MS0 predicts that LiCrSe₂(101̄0) surface (P3̄m1) (9.5 Å thick) has an electron affinity of 4.84 eV.
HISS predicts that the (110) face of MgO₂ (magnesium peroxide) (Pa3̄) (5.1 Å thick) has an electron affinity of 1.77 eV.